Computed values

When SrAuGa [Imm2, no. 44] is calculated with DFT (r2SCAN), the Sr-4d N(EF) per eV per Sr atom is 0.43, the Au-5d N(EF) per eV per Au atom is 0.080, the Ga-4s N(EF) per eV per Ga atom is 0.041 and the Ga-4p N(EF) per eV per Ga atom is 0.80. When Ti4ZnInC2 [P-6m2, no. 187] is calculated with DFT (r2SCAN), the Ti-3d N(EF) per eV per Ti atom is 0.76, the Zn-3d N(EF) per eV per Zn atom is 0.016, the In-5s N(EF) per eV per In atom is 0.031, the In-5p N(EF) per eV per In atom is 0.15 and the C-2p N(EF) per eV per C atom is 0.060. We ran DFT (r2SCAN) on Fe4Pt [I4/m] and found that its Fe-3d N(EF) per eV per Fe atom is 0.47 and its Pt-5d N(EF) per eV per Pt atom is 0.31. When ScNbMo14 [Cmmm, no. 65] is calculated with DFT (r2SCAN), the Sc-3d N(EF) per eV per Sc atom is 0.28, the Nb-4d N(EF) per eV per Nb atom is 0.34 and the Mo-4d N(EF) per eV per Mo atom is 0.43. We ran DFT (r2SCAN) on DyIrSi [Pnma, no. 62] and found that its Dy-5d N(EF) per eV per Dy atom is 0.39, its Ir-5d N(EF) per eV per Ir atom is 0.31 and its Si-3p N(EF) per eV per Si atom is 0.22. When ordered PdGa0.75Al0.25 [R3, no. 146] is calculated with DFT (r2SCAN), the Pd-4d N(EF) per eV per Pd atom is 0.16, the Ga-4s N(EF) per eV per Ga atom is 0.067, the Ga-4p N(EF) per eV per Ga atom is 0.25 and the Al-3p N(EF) per eV per Al atom is 0.22. We ran r²SCAN+rVV10 on Ac3Bi2Te [Immm, no. 71] and found that its Ac-6d N(EF) per eV per Ac atom is 0.51, its Ac-5f N(EF) per eV per Ac atom is 0.066, its Bi-6s N(EF) per eV per Bi atom is 0.002, its Bi-6p N(EF) per eV per Bi atom is 0.073, its Te-5s N(EF) per eV per Te atom is 0.002 and its Te-5p N(EF) per eV per Te atom is 0.040. We ran DFT (r2SCAN) on ordered Cu2In0.5Ga0.5 [C2/m, no. 12] and found that its Cu-3d N(EF) per eV per Cu atom is 0.095, its In-5s N(EF) per eV per In atom is 0.074, its In-5p N(EF) per eV per In atom is 0.40, its Ga-4s N(EF) per eV per Ga atom is 0.089 and its Ga-4p N(EF) per eV per Ga atom is 0.41. When Ti3WIr2 [Cmmm] is calculated with DFT (r2SCAN), the Ti-3d N(EF) per eV per Ti atom is 0.27, the W-5d N(EF) per eV per W atom is 0.26 and the Ir-5d N(EF) per eV per Ir atom is 0.35. We ran DFT (r2SCAN) on Co3Ni2Rh [Fddd, no. 70] and found that its Co-3d N(EF) per eV per Co atom is 0.77, its Ni-3d N(EF) per eV per Ni atom is 0.73 and its Rh-4d N(EF) per eV per Rh atom is 0.54. We ran r²SCAN+rVV10 on TlGaSnSe3 [Cmcm, no. 63] and found that its Tl-6s N(EF) per eV per Tl atom is 0.00, its Tl-6p N(EF) per eV per Tl atom is 0.003, its Ga-4s N(EF) per eV per Ga atom is 0.006, its Ga-4p N(EF) per eV per Ga atom is 0.005, its Sn-5s N(EF) per eV per Sn atom is 0.009 and its Sn-5p N(EF) per eV per Sn atom is 0.002. When La4Mg5Sn6 [Cmc21] is calculated with DFT (r2SCAN), the La-5d N(EF) per eV per La atom is 0.15, the La-4f N(EF) per eV per La atom is 0.039, the Sn-5s N(EF) per eV per Sn atom is 0.004 and the Sn-5p N(EF) per eV per Sn atom is 0.11. We ran DFT (r2SCAN) on Co19Ge12 [P1, no. 1] and found that its Co-3d N(EF) per eV per Co atom is 0.62, its Ge-4s N(EF) per eV per Ge atom is 0.023 and its Ge-4p N(EF) per eV per Ge atom is 0.16. When Cu2AuGaSe4 [I-42m] is calculated with DFT (r2SCAN), the Cu-3d N(EF) per eV per Cu atom is 0.65, the Au-5d N(EF) per eV per Au atom is 0.65, the Ga-4s N(EF) per eV per Ga atom is 0.016, the Ga-4p N(EF) per eV per Ga atom is 0.073 and the Se-4p N(EF) per eV per Se atom is 0.86. When Mn3Ni2RhP3 [Amm2] is calculated with DFT (r2SCAN), the Mn-3d N(EF) per eV per Mn atom is 0.44, the Ni-3d N(EF) per eV per Ni atom is 0.28, the Rh-4d N(EF) per eV per Rh atom is 0.36 and the P-3p N(EF) per eV per P atom is 0.19. We ran DFT (r2SCAN) on MgRh2Bi [P4/mmm] and found that its Rh-4d N(EF) per eV per Rh atom is 0.36, its Bi-6s N(EF) per eV per Bi atom is 0.079 and its Bi-6p N(EF) per eV per Bi atom is 0.23. We ran DFT (r2SCAN) on HfZr2Ga9 [P4/mmm, no. 123] and found that its Hf-5d N(EF) per eV per Hf atom is 0.48, its Zr-4d N(EF) per eV per Zr atom is 0.54, its Ga-4s N(EF) per eV per Ga atom is 0.10 and its Ga-4p N(EF) per eV per Ga atom is 0.20. When Ca2FePtO6 [P2_1/c, no. 14] is calculated with r²SCAN+U, the Ca-3d N(EF) per eV per Ca atom is 0.055, the Fe-3d N(EF) per eV per Fe atom is 0.13, the Pt-5d N(EF) per eV per Pt atom is 1.55 and the O-2p N(EF) per eV per O atom is 0.51. When PuAu2Si2 [I4/mmm, no. 139] is calculated with DFT (r2SCAN), the Pu-6d N(EF) per eV per Pu atom is 0.36, the Pu-5f N(EF) per eV per Pu atom is 2.25, the Au-5d N(EF) per eV per Au atom is 0.083 and the Si-3p N(EF) per eV per Si atom is 0.19. When Mg6AuGa [I4/mmm, no. 139] is calculated with DFT (r2SCAN), the Au-5d N(EF) per eV per Au atom is 0.046, the Ga-4s N(EF) per eV per Ga atom is 0.11 and the Ga-4p N(EF) per eV per Ga atom is 0.44. When Mg3Au2Ga [P4/mmm, no. 123] is calculated with DFT (r2SCAN), the Au-5d N(EF) per eV per Au atom is 0.047, the Ga-4s N(EF) per eV per Ga atom is 0.090 and the Ga-4p N(EF) per eV per Ga atom is 0.41. When FeNi2Pt6 [P42/mnm] is calculated with DFT (r2SCAN), the Fe-3d N(EF) per eV per Fe atom is 0.20, the Ni-3d N(EF) per eV per Ni atom is 0.81 and the Pt-5d N(EF) per eV per Pt atom is 0.49. We ran DFT (r2SCAN) on CeCuGe2 [Cmcm, no. 63] and found that its Ce-5d N(EF) per eV per Ce atom is 0.32, its Ce-4f N(EF) per eV per Ce atom is 0.60, its Cu-3d N(EF) per eV per Cu atom is 0.099, its Ge-4s N(EF) per eV per Ge atom is 0.046 and its Ge-4p N(EF) per eV per Ge atom is 0.25. When Sr2CoAuN [P4/mmm, no. 123] is calculated with DFT (r2SCAN), the Sr-4d N(EF) per eV per Sr atom is 0.53, the Co-3d N(EF) per eV per Co atom is 0.49, the Au-5d N(EF) per eV per Au atom is 0.034 and the N-2p N(EF) per eV per N atom is 0.079. We ran DFT (r2SCAN) on Eu2CdTl [Fm-3m, no. 225] and found that its Eu-5d N(EF) per eV per Eu atom is 0.48, its Eu-4f N(EF) per eV per Eu atom is 0.37, its Cd-4d N(EF) per eV per Cd atom is 0.009, its Tl-6s N(EF) per eV per Tl atom is 0.032 and its Tl-6p N(EF) per eV per Tl atom is 0.92. We ran r²SCAN+rVV10 on CsRb2AuO [P4/mmm, no. 123] and found that its Au-5d N(EF) per eV per Au atom is 0.00 and its O-2p N(EF) per eV per O atom is 0.60. When Mg5In5Sn2 [C2/m, no. 12] is calculated with DFT (r2SCAN), the In-5s N(EF) per eV per In atom is 0.12, the In-5p N(EF) per eV per In atom is 0.37, the Sn-5s N(EF) per eV per Sn atom is 0.078 and the Sn-5p N(EF) per eV per Sn atom is 0.43. We ran DFT (r2SCAN) on V5W4Mn [P4/mmm, no. 123] and found that its V-3d N(EF) per eV per V atom is 0.63, its W-5d N(EF) per eV per W atom is 0.45 and its Mn-3d N(EF) per eV per Mn atom is 0.39. We ran DFT (r2SCAN) on CrP2 [C2/m, no. 12] and found that its Cr-3d N(EF) per eV per Cr atom is 0.43 and its P-3p N(EF) per eV per P atom is 0.062. We ran DFT (r2SCAN) on NaAg2ZnF6 [P2_1/c, no. 14] and found that its Ag-4d N(EF) per eV per Ag atom is 0.56, its Zn-3d N(EF) per eV per Zn atom is 0.009 and its F-2p N(EF) per eV per F atom is 0.085. When Ti4C2ON [R-3m, no. 166] is calculated with DFT (r2SCAN), the Ti-3d N(EF) per eV per Ti atom is 0.71, the C-2p N(EF) per eV per C atom is 0.083, the O-2p N(EF) per eV per O atom is 0.11 and the N-2p N(EF) per eV per N atom is 0.14. When Nb5Pt4Zn [P4/mmm] is calculated with DFT (r2SCAN), the Nb-4d N(EF) per eV per Nb atom is 0.70, the Pt-5d N(EF) per eV per Pt atom is 0.30 and the Zn-3d N(EF) per eV per Zn atom is 0.021.